Computed values

When the gas-phase reaction SbCl2(NEt2) → SbCl2 + NEt2 is calculated with ωB97M(2)//PBE0-D3(BJ) (remark: not checked against measurements), the bond dissociation enthalpy at 298 K is 242.5 kJ/mol.

We ran DFT (LDA) on the anatase polymorph of TiO₂ doped substitutionally with 1 Lu (for Ti) and interstitially with 1 H per 8 formula units (most stable of the configurations tested, unstressed) (remark: the same calculation in r2SCAN+rVV10 missed its lab check; these methods wrongly put other TiO2 phases below rutile) and found that its energy relative to the rutile phase is -8.7 meV per formula unit.